Simulation summary

monoclinic Y2GeSiO7 (space group Cm, No. 8), uniaxially strained by +3% along [001], zero transverse strain; r2SCAN; strain energy 6.508 meV/atom; applied uniaxial stress (σ > 0 for tension) 5.512 GPa
tetragonal SiGa (space group I-4m2, No. 119); PET-MAD-S 1.6 (machine-learned potential); atomic volume 16.8 Å³ per atom
hexagonal AlBN2 (space group P-6m2, No. 187); r²SCAN+D3(BJ); calculated band gap 2.91 eV
2H-AlN, uniaxial strain ∥ [0001]: +0.5%; PBE; mean high-frequency relative permittivity 4.482; vs experiment: unstrained AlN (P63mc): electronic permittivity = 4.6
tetragonal TlAsSi2N4 (space group I-4, No. 82), pressurized to 4 GPa; LDA; N(E) within ~0.2 eV of E_F 0.446 states/eV per atom
monoclinic ZnMgO2 (space group Cm, No. 8), Cm-type order, 44% pairs of dissimilar atoms; PBE; energy relative to the Cm ordering with 56% unlike pairs 1.937 meV/atom
tetragonal ZrHfBa2O6 (space group P4/mmm, No. 123), biaxially strained by -0.8% in the (110) plane; PBEsol; strain energy 2.161 meV/atom; mean in-plane stress σ_∥ (positive = tensile) -2.761 GPa
rhombohedral Sn2SiC (space group R3m, No. 160); rev-vdW-DF2; N(E) within ~0.2 eV of E_F 0.408 states/eV per atom; Fermi-surface average of v_F 6.952 10⁵ m/s